{"compound": "KVO2(IO3)2", "space_group": "P21/c", "method": "r2SCAN meta-GGA", "volume [Å³/atom]": 15.7}